1. low-density a-InGaZnO4 (ρ = 5.53 g/cm³), O atom (bonded to 2 In and 2 Zn at 1.91 to 2.25 Å), non-defective cell, melt-quench realization 1: r2SCAN with semicore states (remark: such values missed their lab check; a learned potential made the glass; the sign means little, as η is near 1) ¹⁷O quadrupole coupling constant (C_Q) -1.85 MHz